{"formula": "Pr3SrTe4", "sg": "Pm-3m", "xc": "r2SCAN", "bulk modulus B_0 [GPa]": 54}
{"formula": "BaTaNbSe4", "sg": "Pbcm", "case": "temperature: 600, bands: hse06, carriers: holes, doping: 19", "xc": "AMSET without the carriers' screening of phonons (r2SCAN's bands fitted to HSE06's, with spin-orbit coupling)", "Seebeck coefficient calculated with AMSET at 600 K and a hole concentration of 10¹⁹ cm⁻³ [uV/K]": 382, "(S²σ)_max for hole doping (AMSET, T = 600 K) [μW/(cm K²)]": 15.6, "doping-optimised p-type AMSET power factor along the most favourable axis at 600 K [μW/(cm K²)]": 22.3, "p-type power factor anisotropy at 600 K (AMSET, best-axis peak over worst-axis value at the same doping)": 2.9, "peak p-type ZT at 600 K with an assumed lattice thermal conductivity": 0.71}
{"formula": "MgSnTe2", "sg": "P6_3mc", "xc": "r2SCAN+rVV10", "shear elastic modulus [GPa]": 24, "modulus of elasticity [GPa]": 61}
{"formula": "As5Br4Ga5H5I", "sg": "Cm", "xc": "r2SCAN+rVV10", "formation energy per atom [eV atom⁻¹]": -0.4}